HSE06 on r2SCAN geometries predicts that an O atom (bonded to 1 In, 1 Ga and 2 Zn; 3.21 Å from the defect) at interstitial H (charge -1; as H on metal; nearest metals Zn at 1.6 Å, Zn at 1.7 Å, In at 2.9 Å, In at 2.9 Å and Zn at 3.0 Å) in a-In–Ga–Zn–O with cation ratio In:Ga:Zn = 1:1:4 (remark: such values missed their lab check; a learned potential made the glass; usually not the lowest form at this charge) has a ¹⁷O NMR quadrupolar coupling parameter C_Q of 2.04 MHz.
transition-state theory on r2SCAN+rVV10 gives the reaction O-AlEt2* + H2O2 → O-AlEt(OOH)* + C2H6 (co-reactant's ligand exchange; following O-H* + AlEt3 → O-AlEt2* + C2H6; the grafted Al is bonded to one O and one OH of the surface) on hydroxylated α-cristobalite SiO2(101) (single silanols, 4.9 OH/nm²) (1.63 nm² cell) (remark: this method missed its lab check on barriers) a log10 of the number of barrier crossings per second per free site from the gas at 1 Torr and 200 °C of 4.0, a log10 of the number of barrier crossings per second per free site from the gas at 1 Torr and 300 °C of 3.4, a log10 of the number of barrier crossings per second per free site from the gas at 1 Torr and 400 °C of 3.0, a log10 of the rate constant (s⁻¹) for reaction from the adsorbed state at 100 °C of 5.4, a log10 of the rate constant (s⁻¹) for reaction from the adsorbed state at 200 °C of 6.9 and a log10 of the rate constant (s⁻¹) for reaction from the adsorbed state at 300 °C of 7.9.